{"formula": "monoclinic hafnium(IV) oxide", "sg": "#14", "case": "Ti_Hf, neutral charge state", "xc": "DFT-PBEsol", "4th shortest Ti–O interatomic distance [angstrom]": 2.10, "Ti–O stretching force constant for the 4th nearest O atom [eV/Å²]": 0.0, "5th shortest Ti–O interatomic distance [angstrom]": 2.12, "Ti–O stretching force constant for the 5th nearest O atom [eV/Å²]": 0.2, "6th shortest Ti–O interatomic distance [angstrom]": 2.23, "Ti–O stretching force constant for the 6th nearest O atom [eV/Å²]": -1.4}
{"formula": "c-diindium trioxide", "case": "Ti_In, In(C2) site, q = +1", "xc": "hybrid DFT (HSE06)", "d(Ti–O) for the 2 closest O atoms [angstrom]": 1.93, "stretching force constant between titanium and each of its 2 nearest oxygen atoms [eV/Å²]": 5.2, "3rd to 4th shortest Ti–O interatomic distance [angstrom]": 1.97, "Ti–O bond-stretching force constant k (3rd–4th closest O atoms) [eV/Å²]": 3.6, "Ti–O distance (5th to 6th nearest O atoms) [angstrom]": 2.15, "k_stretch(Ti–O) for the 5th–6th nearest O [eV/Å²]": 0.0}